Calculated properties

Compound  Case  Theory  Remark  Result
the reaction CoCp(CO)2* → Co(cyclo[CCHCHCHCH])(CO)2* + H* on Co/Si-terminated CoSi(100) precovered with 20.5 Co per nm²  1.56 nm² cell  rev-vdW-DF2  -  C-H distance in the transition state (breaking bond) 1.69 Å; magnitude of the transition state's imaginary frequency (rigid slab) 532 cm-1; net Bader charge on the adsorbate in the transition state -1.81 e; zero-point correction to the forward barrier -0.17 eV
bare wurtzite ZnO(10-10)  surface Zn atom (bonded to H and 3 O; 0.1 Å above the adsorbate-free surface's top heavy atom) beside reacted Si2H6 (split into H4Si2 (on O and Zn) and 2 × H (on Zn)), coverage 0.75 per nm²  r²SCAN ΔSCF on r²SCAN+rVV10 geometries  its lab check passed, but had no case like this; its calibration, in a metal, may not carry over; other products may be lower  core-level Zn 2p3/2 binding energy (from the vacuum level of the adsorbate-free surface, calibrated to one measured line) 1026.96 eV
bimolecular gas-phase exchange RuOF4 + Al(CH3)2Cl → RuOClF3 + Al(CH3)2F  -  CCSD(T)//ωB97X-D3(BJ)  not checked against measurements; its basis overbinds saddles with such heavy atoms, so the barrier is probably too low  transition-state enthalpy at 298 K (relative to the separated reactants, singlet path, step 2 of 2) -96.4 kJ/mol
2H-MoS2  Cl_S-O_S complex, 2H polytype, at the measured lattice, charge +1, C3v symmetry, atom: the defect's O, with 3 Mo as neighbours  r²SCAN  -  on-site force constant (stiffest axis, with all other atoms held) 14.4 eV/Å²; on-site force constant (middle axis, with all other atoms held) 13.9 eV/Å²; on-site force constant (softest axis, with all other atoms held) 13.7 eV/Å²